* wurtzite GaN (P63mc), vacancy of N next to interstitial H, charge 0, atom: Ga with 3 N at 1.97 to 2.06 Å and 1 Ga at 2.70 Å, 1.8 Å from the defect: DFT (r2SCAN) (remark: the vacancy's electrons may be shared out unevenly) ground-state q_Bader(Ga) 1.07 e, Bader charge difference Δq of Ga (defective minus pristine crystal) -0.54 e
* β-Ga₂O₃, native oxygen interstitial paired with interstitial hydrogen (Oᵢ–Hᵢ), charge +1, on the O site with 3 Ga at 1.84 to 1.94 Å, atom: Ga with 4 O at 1.81 to 1.95 Å, 2.2 Å from the defect: DFT (r2SCAN) ground-state q_Bader(Ga) 1.92 e, Bader charge difference Δq of Ga (defective minus pristine crystal) 0.01 e
* a-InGaZnO₄ (6.9 OH/nm²), surface Ga atom (bonded to 3 O, and to O of the adsorbate; 1.3 Å below the adsorbate-free surface's top heavy atom) beside intact adsorbed hexafluoroacetylacetone (enol), coverage = 0.86/nm2: r2SCAN on r2SCAN+rVV10 geometries (remark: one small patch, and a learned potential made the glass; the surface is metastable, as it has a lower form; at best metastable, as a reacted form is lower; a bond of the surface opens) ground-state partial charge on Ga from Bader analysis 1.91 e, Ga Bader charge (core-hole state, incl. hole charge) 2.30 e
* zinc-blende GaAs (F4̄3m), arsenic-site vacancy paired with nitrogen incorporated on the arsenic sublattice (V(As)–N(As)), in the q = -1 charge state: DFT (r2SCAN) QTAIM charge of a single Ga atom 0.9 Å away from the defect centre 0.63 e, QTAIM charge of a single Ga atom 2.5 Å away from the defect centre 0.46 e, QTAIM charge of a single Ga atom 2.8 Å away from the defect centre 0.86 e, QTAIM charge of a single Ga atom 3.0 Å away from the defect centre 0.86 e, QTAIM charge of a single Ga atom 3.1 Å away from the defect centre 0.47 e, QTAIM charge of a single As atom 3.1 Å away from the defect centre -0.66 e